Computed values

Q: What does PBEsol give for Cs3Eu2F9 (P-3m1)?
A: The PBEsol gap of the bands other than f, at the valence in the Hubbard-I limit is 6.3 eV.